Calculated properties

When the reaction Si2Cl6* → 2 SiCl3* on Si-terminated Mo3Si(110) precovered with 5.9 Br per nm² (1.35 nm² cell) is calculated with rev-vdW-DF2 (remark: the layer rearranges into a higher form than its reference, and a lower one may exist; a lower path may have been missed; further bonds break past the saddle), the d$_{TS}$(Si–Si) of the breaking bond is 2.74 Å, the magnitude of the TS imaginary frequency with the slab atoms held fixed is 65 cm-1, the net Bader charge of the adsorbate at the transition state is -0.51 e and the change in forward activation energy on including zero-point energy is -0.05 eV.